MACE-MPA-0 (machine-learned potential) run on cubic La6LuScO2 [#225] finished: longitudinal speed of sound in a polycrystal = 3.757 km/s, transverse speed of sound in a polycrystal = 2.115 km/s, elastic Debye temperature = 233.0 K